{"compound": "A7 Sb", "system": "(0001)-plane biaxial strain: +2.4%, cell clamped out of plane", "method": "PET-OMat-S (machine-learned potential)", "E_strain [meV per atom]": 12.16, "mean in-plane stress σ_∥ (positive = tensile) [GPa]": 2.240}